DFT results

Compound  Symmetry  Case  Theory  Distance from the Er atom to its nearest neighbour, P (charge 0) [Å]  Displacement of the Er atom from the lattice site (charge 0) [Å]
InAlP2  P-4m2  Er on Al's site  DD-RSH-CAM  2.67  0.01